First-principles data

formula	space group	system	theory	result
chalcopyrite silver thioaluminate	I-42d	W-for-Ag substitution, 1/8 substitution	r²SCAN	total spin moment ms of the cell 5 μB; maximum atom-resolved spin moment 2.743 μB
NiSeS	P213	(001) surface, 14.2 Å film	r²SCAN	mean nearest-neighbour distance 2.287 angstrom; distance between the top and bottom atomic planes of the slab 13.17 angstrom; minimum distance between any two atoms 2.258 angstrom